Simulation summary

Formula & Space group & System & Method & Remark & Result \\
\hline
gas-phase ion-pair formation e⁻ + GaMe(NH2) → GaMe⁺ + NH2⁻ + e⁻ & - & - & r2SCAN-D4//ωB97X-D3(BJ) & not checked against measurements & thermochemical threshold at 0 K 9.37 eV \\
CdF$_2$ (111) surface & - & reaction Cd* + 2 F* + Al(CH3)3(g) → Cd vacancy + CdF(CH3)(g) + AlF(CH3)2(g) at a top Cd atom (originally bonded to 7 F), 1.50 nm² cell & ωB97M-V//r2SCAN+rVV10 & r2SCAN+rVV10 missed its lab check on which materials etch & overall reaction energy per removed atom 3.04 eV \\
zinc blende Ge$_{0.5}$Si$_{0.5}$ & F$\bar{4}$3m & Al in an interstitial position, ordered model, charge +1, no free-carrier scattering & r2SCAN + T-matrix and Boltzmann transport & this method missed its lab check on dopants that give free carriers; the real, disordered material conducts heat much less well & defect concentration for a 10% reduction in lattice thermal conductivity at 300 K 8.7e+18 cm⁻³; defect concentration for a 50% reduction in lattice thermal conductivity at 300 K 1.3e+20 cm⁻³ \\
gas-phase reaction Pt(MeCp)HMe2 → Pt(MeCp)Me + CH4 & - & - & PBE0-D3(BJ) & not checked against measurements; the saddle lies below the separated products & single-step enthalpy barrier at 298 K 68.6 kJ mol⁻¹; single-step entropy of activation, ΔS‡, at 298 K and 1 bar 3 J/(mol K) \\
an isolated pair of neutral Ag and Ta atoms & - & lowest electronic state found, head-on collision, by centre-of-mass energy & scalar-relativistic Hartree-Fock & not checked against measurements; lacks spin-orbit coupling, which matters here & r$_{min}$(E = 1 eV) 2.285 Å; r$_{min}$(E = 3 eV) 2.077 Å; r$_{min}$(E = 10 eV) 1.771 Å; r$_{min}$(E = 30 eV) 1.484 Å; r$_{min}$(E = 100 eV) 1.197 Å \\
the aqueous conversion of [Bi(H2PO4)(H2O)7]²⁺ (square antiprismatic, singlet, ligand bound by 1 phosphoryl O, protonated at phosphoryl O ×2) to [Bi(H2PO4)(H2O)5]²⁺ (pentagonal pyramidal, singlet, ligand bound by 1 phosphoryl O, protonated at phosphoryl O ×2) & - & balanced by liquid water; ligand, in any protonation state: phosphate & LC-ωPBE-D3(BJ)/SMD//B3LYP-D4 with no outer waters & not checked against measurements & standard free energy change ΔG° at 25 °C -3.2 kJ mol⁻¹ \\
HfSiO$_4$ & I4$_1$/amd & B in an interstitial position & r2SCAN with HSE06 band edges & a lower state may be missing; a charge may not be stable; the host's gap may be too narrow & (1-/2-) defect level above the top of the valence band 5.82 eV; (1-/2-) defect level below the bottom of the conduction band 1.43 eV; (2-/3-) defect level above the top of the valence band 5.86 eV; (2-/3-) defect level below the bottom of the conduction band 1.38 eV \\
hydroxylated α-cristobalite SiO$_2$(101) (single silanols, 4.9 OH/nm²) & - & band of the antisymmetric C-H stretch of CH3 bonded to C (2 modes per cell) at the reacting site after the step O-H* + Ru(EtCp)(dmpd) → O-Ru(EtCp)* + Hdmpd (dmpd = 2,4-dimethylpentadienyl), 1.6 nm² cell & DFT (PBEsol) & not checked against measurements; the product may have lower forms; rough, from few k-points & sum of the two in-plane components of the infrared intensity per cell 28 km/mol \\
the reactant complex of the gas-phase abstraction Pt(MeCp)(CH3)3 + H → Pt(cyclo[C(CH2)CHCHCHCH])(CH3)3 + H2 & - & doublet & PW6B95-D3(BJ)//ωB97X-D3(BJ) & not checked against measurements & enthalpy relative to the separated reactants at 298 K 0.8 kJ mol⁻¹ \\
surface reaction Al(CH$_3$CH(CH$_2$)CH$_3$)2I(ads) → Al(CH$_3$CH(CH$_2$)CH$_3$)2(ads) + I(ads) on aluminum-terminated γ-TiAl(110) & - & - & optB88-vdW//rev-vdW-DF2 & the same calculation in rev-vdW-DF2 missed its lab check; only an estimate, as no saddle converged & E$_a$ from the adsorbed reactant 0.04 eV; energy of the activated complex relative to the reactant in the gas phase -1.55 eV \\
gaseous Al(CF3)Cl2 & - & name: dichloro(trifluoromethyl)aluminium & binary-encounter-Bethe (BEB) theory on Hartree-Fock orbitals with an ωB97M-V threshold & not checked against measurements & total EI cross section (100 eV) 11.9 Å²; total EI cross section (200 eV) 9.99 Å²; total EI cross section (500 eV) 6.17 Å²; total EI cross section (1000 eV) 3.83 Å² \\
the gas-phase dissociation GeCl(NMe2) → GeCl + NMe2 & - & - & ωB97M-V//ωB97X-D3(BJ) & not checked against measurements & BDE(0 K) 3.28 eV \\
gaseous TaF5(AsH3) & - & - & PBE0-D3(BJ) & - & d$_{min}$(Ta-F), central atom to ligand 1.841 Å; longest tantalum-fluorine distance from centre to ligand 1.876 Å; r(Ta-As) between the central atom and the ligand 2.898 Å; q(Ta) of the central atom, IAO 2.15 e; q$_{Bader}$(Ta), central atom 3.21 e \\
3C-SiC & - & C-site F, in its lowest form at each charge & HSE06 hybrid DFT & it may have changed its form; a charge isn't stable at this strain; not checked against measurements & ε(+3/+2) − E$_{VBM}$ at -2% (001) biaxial strain, lowest-energy orientation 0.936 eV; thermodynamic transition level (+3/+2) relative to the valence band maximum, uniaxial stress along [110] giving -1% strain, energetically preferred orientation 1.017 eV \\
the reaction CH3CHCH3* → CH3CCH3* + H* on Co/Si-terminated CoSi(100) & - & - & RPBE//rev-vdW-DF2 & - & E$_a$ from the adsorbed reactant 0.56 eV \\
rutile ZnF$_2$ & - & - & rev-vdW-DF2 & not checked against measurements & ΔG$_f$(200 °C) from Zn(s) and F$_2$(g, 1 bar), harmonic approximation -2.115 eV per atom; ΔG$_f$(300 °C) from Zn(s) and F$_2$(g, 1 bar), harmonic approximation -2.060 eV per atom; ΔG$_f$(400 °C) from Zn(s) and F$_2$(g, 1 bar), harmonic approximation -2.005 eV per atom \\
ordered Hf$_{0.5}$Zr$_{0.5}$O$_2$ & Pc & Zr-site La, polar orthorhombic phase, Hf and Zr in alternate (001) planes, charge +1, spin 1, about C1 symmetry, nucleus: Zr with 7 O at 2.02 to 2.28 Å, 6.76 Å from the atom with the most spin & PBEsol on HSE06 geometries & a lower, rearranged state exists; the defect's images may have set the spin's place; the isotropic part is numerically unsure by about 3 MHz; the isotropic part lacks core polarization & a$_{iso}$(⁹¹Zr) 5.68 MHz \\
AlN & - & Al-site Au, with the pure elements as reservoirs & r2SCAN with HSE06 band edges & not checked against measurements & formation energy with the Fermi level at midgap 8.04 eV; favored charge state for the Fermi level at the gap center -1 e \\
amorphous InGaZnO$_4$ & - & O atom (bonded to 2 In and 2 Zn; 3.58 Å from the defect) at an O vacancy (charge 0; the missing O was bonded to 2 Ga and 2 Zn; nearest metals Ga at 1.4 Å, Zn at 1.6 Å, Zn at 2.3 Å, Ga at 2.4 Å and Zn at 3.5 Å) & r2SCAN meta-GGA & not checked against measurements; a learned potential made the glass; with the core hole its sign may differ & initial-state ΔBE(O 1s) vs. the O mean in the defect-free film 0.09 eV; initial-state O 1s core-level binding energy shift relative to the same atom in the defect-free structure 0.03 eV \\
isolated neutral Os–Os atom pair & - & lowest electronic state found, relative to the separate atoms & scalar-relativistic r2SCAN & not checked against measurements; lacks spin-orbit coupling, which matters here & interaction energy at a separation of 1.8 Å -1.288 eV; interaction energy at a separation of 2 Å -3.841 eV \\
amorphous Al$_2$O$_3$ with 7.2 OH/nm² & - & reaction O-H* + MoO2Cl2 → O-MoO2Cl* + HCl at a full inhibitor layer of iodoethane (bound by EtI + H* → C2H5* + HI; 4.5 per nm²), 1.11 nm² cell & rev-vdW-DF2//r2SCAN+rVV10 & not checked against measurements; a higher saddle may lie on the way; an unconfirmed saddle; one patch of a glass that a learned potential made; the slab has a lower form & transition-state energy relative to the separated reactants -0.28 eV; transition-state energy relative to the adsorbed state 0.50 eV \\
Ru(0001), with a full layer of H in fcc hollows & - & band of the up-and-down vibration of H bonded to three Ru (16 modes per cell), 1.0 nm² cell & rev-vdW-DF2 & not checked against measurements & I$_{IR}$ per cell (E ⊥ surface) 0.9 km/mol \\
polar orthorhombic (Pca21) Hf$_{0.5}$Zr$_{0.5}$O$_2$ with Y on 6.25% of the cation sites and compensating vacancies on 1.56% of the O sites & - & clamped to the polar phase's (001) plane at -1% biaxial strain, in its own lowest orientation, one quasi-random Hf15Zr15Y2O63 cell & DFT (PBEsol) & not checked against measurements & film energy relative to the polar orthorhombic phase (Pca2_1) film 0.0 meV per formula unit \\
the gas-phase dissociative ionization e⁻ + IrO2(OH) → IrO2 + OH⁺ + 2 e⁻ & - & - & ωB97M-V//ωB97X-D3(BJ) & not checked against measurements & thermochemical threshold at 0 K 16.41 eV \\